DFT results

According to DFT-PBEsol, VW2NbSi8 (space group P4/mmm) has a density of states within about 0.4 eV of the Fermi energy of 0.273 states/eV per atom, an isotropic shear modulus μ (Hill approximation) of 171.3 GPa, a Hill-averaged Young's modulus of 402.9 GPa, an elastic tensor component C11 of 339.8 GPa, an elastic tensor component C12 of 152.8 GPa and an elastic tensor component C13 of 100.4 GPa. According to SevenNet-0 (machine-learned potential), hexagonal CuPdLa2Ge2 (space group P-6m2) (uniaxial strain ∥ [1-100]: +0.8%) has a softest optical mode frequency at q = 0 (negative if unstable) of 37.13 cm-1. At the RS-DDH level, monoclinic TaMg4PN6 (space group Cm) shows a theoretical lowest direct band-gap energy E_dir of 4.447 eV. At the DFT-PBEsol level, rhombohedral BiRbSeTe (space group R3m) shows a volume per atom of 34.4 Å^3/atom.